Simulation summary

compound  functional  remark  standard deviation across sites of the minimum activation energy for a single hop of H from a metal to a hydroxyl, in the -1 charge state [eV]
H at an interstitial site in low-density amorphous InGaZnO4, ρ = 4.75 g cm⁻³  HISS  a learned potential made the glass; not checked against measurements; in r2SCAN it would probably ionise first at some sites; a larger cell would probably lower r2SCAN's barrier at some sites  0.50